Computed values

When CH2NH adsorbed on Al/Cu-terminated θ-CuAl2(101) is calculated with detailed balance with unit sticking on RPBE//rev-vdW-DF2 (remark: the same calculation in rev-vdW-DF2 missed its lab check on binding energies), the log10 of the desorption rate constant in s⁻¹ at 200 °C is 8.4, the log10 of the desorption rate constant in s⁻¹ at 300 °C is 10.0 and the log10 of the desorption rate constant in s⁻¹ at 400 °C is 11.1. When Al(acac)(CH3)2 adsorbed on Al/Ru-terminated RuAl(110) (acac: acetylacetonate) is calculated with detailed balance with unit sticking on optB88-vdW//rev-vdW-DF2 (remark: the same calculation in rev-vdW-DF2 missed its lab check on binding energies), the log10 of the desorption rate constant in s⁻¹ at 200 °C is -3.6, the log10 of the desorption rate constant in s⁻¹ at 300 °C is 0.7 and the log10 of the desorption rate constant in s⁻¹ at 400 °C is 3.6. When MoOI3 adsorbed on Si-terminated Mo5Si3(110) is calculated with detailed balance with unit sticking on RPBE//rev-vdW-DF2 (remark: the same calculation in rev-vdW-DF2 missed its lab check on binding energies), the log10 of the desorption rate constant in s⁻¹ at 200 °C is -1.4, the log10 of the desorption rate constant in s⁻¹ at 300 °C is 2.3 and the log10 of the desorption rate constant in s⁻¹ at 400 °C is 4.8. When cyclic C(CH2)CHCHCHCH adsorbed on the Rh(100) surface is calculated with detailed balance with unit sticking on r2SCAN+rVV10//rev-vdW-DF2 (remark: the same calculation in rev-vdW-DF2 missed its lab check on binding energies), the log10 of the desorption rate constant in s⁻¹ at 200 °C is -30.0, the log10 of the desorption rate constant in s⁻¹ at 300 °C is -21.5 and the log10 of the desorption rate constant in s⁻¹ at 400 °C is -15.6. We ran detailed balance with unit sticking on r2SCAN+rVV10//rev-vdW-DF2 on the SiClF3/HfSi(210) adsorption system (Si-terminated surface, crystal axes chosen so that b < c < a) (remark: the same calculation in rev-vdW-DF2 missed its lab check on binding energies) and found that its log10 of the desorption rate constant in s⁻¹ at 200 °C is 10.7, its log10 of the desorption rate constant in s⁻¹ at 300 °C is 11.5 and its log10 of the desorption rate constant in s⁻¹ at 400 °C is 12.1. We ran detailed balance with unit sticking on rev-vdW-DF2 on IrF5 on the (100) surface of iridium (remark: this method missed its lab check on binding energies) and found that its log10 of the desorption rate constant in s⁻¹ at 200 °C is -24.8, its log10 of the desorption rate constant in s⁻¹ at 300 °C is -17.3 and its log10 of the desorption rate constant in s⁻¹ at 400 °C is -12.0. When MoO2(acac)2 adsorbed on Mo(111) (acac: acetylacetonate) is calculated with detailed balance with unit sticking on optB88-vdW//rev-vdW-DF2 (remark: the same calculation in rev-vdW-DF2 missed its lab check on binding energies; some starts fell apart, so it may be short-lived), the log10 of the desorption rate constant in s⁻¹ at 200 °C is -51.6, the log10 of the desorption rate constant in s⁻¹ at 300 °C is -38.6 and the log10 of the desorption rate constant in s⁻¹ at 400 °C is -29.5. When Al(CH3)Cl2 adsorbed on Al-terminated Ni2Al3(10-11) is calculated with detailed balance with unit sticking on RPBE//rev-vdW-DF2 (remark: the same calculation in rev-vdW-DF2 missed its lab check on binding energies), the log10 of the desorption rate constant in s⁻¹ at 200 °C is 0.7, the log10 of the desorption rate constant in s⁻¹ at 300 °C is 3.5 and the log10 of the desorption rate constant in s⁻¹ at 400 °C is 5.4. When cyclic CH2CH2CH2CH2CH2 adsorbed on the Pt(111) surface is calculated with detailed balance with unit sticking on optB88-vdW//rev-vdW-DF2 (remark: the same calculation in rev-vdW-DF2 missed its lab check on binding energies), the log10 of the desorption rate constant in s⁻¹ at 200 °C is 8.4, the log10 of the desorption rate constant in s⁻¹ at 300 °C is 9.7 and the log10 of the desorption rate constant in s⁻¹ at 400 °C is 10.6. When the PH3 adsorbate on the Si termination of hexagonal MoSi2(10-11) is calculated with detailed balance with unit sticking on optB88-vdW//rev-vdW-DF2 (remark: the same calculation in rev-vdW-DF2 missed its lab check on binding energies), the log10 of the desorption rate constant in s⁻¹ at 200 °C is 7.4, the log10 of the desorption rate constant in s⁻¹ at 300 °C is 8.9 and the log10 of the desorption rate constant in s⁻¹ at 400 °C is 10.0. We ran detailed balance with unit sticking on optB88-vdW//rev-vdW-DF2 on HiPr-amd adsorbed on Al/Cu-terminated η2-CuAl(001) (axes b < c < a) (HiPr-amd: N,N'-diisopropylacetamidine) (remark: the same calculation in rev-vdW-DF2 missed its lab check on binding energies) and found that its log10 of the desorption rate constant in s⁻¹ at 200 °C is -2.6, its log10 of the desorption rate constant in s⁻¹ at 300 °C is 1.4 and its log10 of the desorption rate constant in s⁻¹ at 400 °C is 4.2. We ran detailed balance with unit sticking on RPBE//rev-vdW-DF2 on adsorbed HF on ZrSi2(021) (axes c < a < b) with Si termination (remark: the same calculation in rev-vdW-DF2 missed its lab check on binding energies) and found that its log10 of the desorption rate constant in s⁻¹ at 200 °C is 13.5, its log10 of the desorption rate constant in s⁻¹ at 300 °C is 13.8 and its log10 of the desorption rate constant in s⁻¹ at 400 °C is 13.9. We ran detailed balance with unit sticking on rev-vdW-DF2 on NH3/NiAl(100) (Al-terminated) (remark: this method missed its lab check on binding energies) and found that its log10 of the desorption rate constant in s⁻¹ at 200 °C is 2.4, its log10 of the desorption rate constant in s⁻¹ at 300 °C is 4.6 and its log10 of the desorption rate constant in s⁻¹ at 400 °C is 6.1. When Hacac adsorbed on Ni/Si-terminated NiSi(010) (axes b < a < c) (Hacac: acetylacetone (enol)) is calculated with detailed balance with unit sticking on optB88-vdW//rev-vdW-DF2 (remark: the same calculation in rev-vdW-DF2 missed its lab check on binding energies), the log10 of the desorption rate constant in s⁻¹ at 200 °C is -3.8, the log10 of the desorption rate constant in s⁻¹ at 300 °C is 0.3 and the log10 of the desorption rate constant in s⁻¹ at 400 °C is 3.2.